Simulation summary

compound	symmetry	functional	formation energy [eV per atom]
CaLaCuSSe2	#63	WC	-1.65
ordered In0.875Ga0.125P0.625Sb0.375	#160	r2SCAN meta-GGA	-0.28